Computed values

crystal  symmetry  system  observed  functional  remark  result
I-42d CuGaS2(110) on Fm-3m CaF2(110)  -  -  -  r²SCAN+rVV10 with HSE06 band edges  -  VBO (CuGaS2 relative to CaF2) 4.75 eV; CBO (CuGaS2 relative to CaF2) -2.56 eV
SiO2(001) [P4_12_12]/Ta2O5(110) [C2/c] stack, coincidence cell 2  -  -  -  r²SCAN+rVV10  -  work per unit area to separate the interface into two free surfaces 2.24 J m⁻²; shortest nearest-neighbour distance across the interface 1.66 Å; interface dipole 2.52 eV
Fm-3m Al(100) on Cmce Ba5Sb4(100)  -  -  -  r²SCAN+rVV10 with HSE06 band edges  this method failed a lab check: a barrier's change between two metals on one substrate  Schottky barrier height for electrons 0.210 eV; Schottky barrier height for holes 0.504 eV
W(100) [Pm-3n]/InTaO4(010) [P2/c] stack  -  -  -  r²SCAN+rVV10  this method failed a lab check: work of separation  work per unit area to separate the interface into two free surfaces 2.72 J m⁻²
monolayer SnSe on Mg(10-10)  -  -  -  r²SCAN+rVV10 with HSE06 band edges  this method failed a lab check: a barrier's change between two contacts, against spectra  Schottky barrier height for electrons 0.386 eV; Schottky barrier height for holes 1.16 eV
CdSe(000-1)–C49-TiSi2 interface  -  -  -  r²SCAN with HSE06 band edges  this method failed a lab check: a barrier's change between two contacts on one III–V crystal; this method failed a lab check: a barrier's change between two nitrides or other such compounds on Si or Ge  Schottky barrier height for electrons -0.411 eV; Schottky barrier height for holes 1.83 eV
CaCu2O4  I4_1/a  partner: Au(111)  -  r²SCAN+rVV10  -  W_ad on Au(111) (r²SCAN+rVV10) 1.36 J m⁻²
Fm-3m Na2S(110) on P-4m2 CdZnTe2(100) [zincblende (110)]  -  -  -  r²SCAN+rVV10 with HSE06 band edges  -  VBO (Na2S relative to CdZnTe2) -1.95 eV; CBO (Na2S relative to CdZnTe2) 0.111 eV
film of La2O3(0001) [P-3m1] on Ba5Nb4O15(0001) [P-3m1]  -  -  -  r²SCAN+rVV10 with HSE06 band edges  -  VBO (La2O3 relative to Ba5Nb4O15) 0.606 eV; CBO (La2O3 relative to Ba5Nb4O15) 1.78 eV
film of GaAs(110) [F-43m] on Gd2Ti2O7(110) [Fd-3m]  -  -  -  r²SCAN+rVV10 with HSE06 band edges  4f levels left out  VBO (GaAs relative to Gd2Ti2O7) 2.81 eV; CBO (GaAs relative to Gd2Ti2O7) -0.375 eV
film of TiO2(101) [I4_1/amd] on Si(111) [Fd-3m], coincidence cell 2  -  -  the interface of Si with TiO2 (amorphous): conduction band offset 0.1 eV (TiO2's edge is the higher, film); the interface of Si with TiO2 (anatase): valence band offset 1 eV (Si's edge is the higher, film, amorphous interfacial layer present, temperature-dependent leakage current)  r²SCAN+rVV10 with HSE06 band edges  -  VBO (TiO2 relative to Si) -2.80 eV; CBO (TiO2 relative to Si) -0.321 eV
KF(100) [Fm-3m]/CaGeN2(001) [I-42d] stack  -  -  -  r²SCAN+rVV10  -  work per unit area to separate the interface into two free surfaces 0.786 J m⁻²; shortest nearest-neighbour distance across the interface 2.28 Å; interface dipole -1.88 eV